First-principles data

At the PBE level, RbMnCrCl6 [No. 146] shows a volume of 26 Å³/atom. According to r2SCAN+D4, Ti3Ir3Bi2Sb [No. 156] has a formation energy of -0.7 eV/atom. According to r2SCAN, BaCdO2 [No. 62] has a magnetic moment of 0.0 μB/atom. According to r2SCANh, BeTiN2 [No. 14] has a volume of 9 Å³/atom. At the PBEsol+DMFT at 600 K with a fixed double counting, paramagnetic level, Sr2Cu3O5 [Cmmm] (double counting: fixed, kelvin: 600) shows a mass enhancement by DMFT of 3.3, an electronic heat capacity coefficient γ by DMFT, per formula unit of 32.6 mJ/(mol K²), a paramagnet's largest lasting local moment along one axis by DMFT of 0.5 μB and a largest instantaneous local moment along one axis by DMFT of 0.85 μB. At the r2SCAN level, Hf2Mo3Os [P63/mmc] shows a bulk modulus of 227 GPa. At the r2SCAN level, Na2Ni3S4 [No. 71] shows a volume of 16 Å³/atom. According to r2SCAN, Tm6AuBi2 [No. 189] has a shear modulus of 33 GPa and a Young's modulus of 84 GPa. At the PBE level, Pb2MoO5 [C2/m] (no spin) shows a calculated least direct gap of 3.11 eV. At the PBE0 level, NaLuHgF6 [No. 147] shows a formation energy of -3.0 eV/atom. According to HSE06, TlYTe2 [P63/mmc] has a calculated least direct gap of 2.14 eV. According to r2SCAN, NaCdMoF6 [No. 149] has a largest atomic moment of 1.73 μB, a magnetisation of 0.00 T and a lead of parallel spins over the best other order of -2 meV per magnetic atom.